According to r²SCAN, N on C's site next to a vacancy of Si in 3C-SiC in F-43m (in its lowest form at each charge) (remark: the spin is unsure; not checked against measurements) has a lowest eigenvalue of the elastic dipole tensor in charge state -1, with the Fermi level at the VBM (positive for lattice expansion) of -3.8 eV, an intermediate principal value of the elastic dipole tensor (positive = expansive) for charge state -1, Fermi level at the VBM of -3.8 eV and an elastic dipole tensor, max. principal value (q = -1, E<sub>F</sub> at VBM, > 0 for expansion) of 6.4 eV.